Task: estimate the SevenNet-l3i5 (machine-learned potential) result for Zn6TiO8 (Fm-3m).
Answer: bulk modulus 148 GPa

Task: estimate the PET-OMat-S (machine-learned potential) result for K2YBiSeS3 (Pm).
Answer: bulk modulus 38 GPa

Q: What does PBEsol give for Ga2Al5As4Sb3 (R3m)?
A: The bulk modulus is 61 GPa.

Task: estimate the SevenNet-l3i5 (machine-learned potential) result for ScHgGaAl (Pmmm).
Answer: bulk modulus 78 GPa

Q: What does PBEsol give for V5Ga (Cmmm)?
A: The bulk modulus is 186 GPa.

Q: What does PBEsol give for Sc2CrMn2Fe (C2/m) (remark: doubtful)?
A: The bulk modulus is 155 GPa.

Task: estimate the PBEsol result for MgPbSn4Se3S3 (P2/m).
Answer: bulk modulus 53 GPa

Task: estimate the SevenNet-0 (machine-learned potential) result for Sr4SbBiO (I4mm).
Answer: bulk modulus 32 GPa

Task: estimate the PET-OMat-S (machine-learned potential) result for Hf2NiSn3 (R-3m).
Answer: bulk modulus 99 GPa

Q: What does PET-OMat-S+D3(BJ) (machine-learned potential) give for Mg5ZnTeS2Se3 (P1)?
A: The bulk modulus is 51 GPa.

Q: What does PBEsol give for Y3Ni2Ag (P4/mmm)?
A: The bulk modulus is 86 GPa.

Q: What does PBEsol give for YSbO3 (R3m)?
A: The bulk modulus is 70 GPa.

Task: estimate the MACE-MPA-0 (machine-learned potential) result for LiTlSSe (I2_12_12_1).
Answer: bulk modulus 27 GPa

Task: estimate the Stillinger-Weber (force field) result for Hg3S2Se (Pmn2_1).
Answer: bulk modulus 62 GPa

Q: What does LDA give for SnGeTe3 (P-31m)?
A: The bulk modulus is 34 GPa.

Task: estimate the PBEsol result for Sc2PdAg (Fm-3m).
Answer: bulk modulus 108 GPa

Task: estimate the PET-OMAD-S (machine-learned potential) result for ordered Ga0.25Al0.75N (Pm).
Answer: bulk modulus 192 GPa

Q: What does MACE-MPA-0 (machine-learned potential) give for In3AlP3Sb (R3m)?
A: The bulk modulus is 61 GPa.

Task: estimate the MACE-MPA-0 (machine-learned potential) result for BaOsRuO6 (P312).
Answer: bulk modulus 88 GPa

Task: estimate the MACE-MPA-0 (machine-learned potential) result for YPdGa2Al4 (P4/mmm).
Answer: bulk modulus 92 GPa

Task: estimate the PBEsol result for LaCu2Ga3 (P6/mmm).
Answer: bulk modulus 100 GPa

Task: estimate the PET-OMat-S+D3(BJ) (machine-learned potential) result for Sr2CdI6 (P-31m).
Answer: bulk modulus 13 GPa

Q: What does PET-OMAD-S (machine-learned potential) give for ordered Mg0.5Cd0.5SiAs2 (I-4)?
A: The bulk modulus is 63 GPa.

Q: What does PET-MAD-S 1.6 (machine-learned potential) give for PtAgCu2 (I4/mmm)?
A: The bulk modulus is 153 GPa.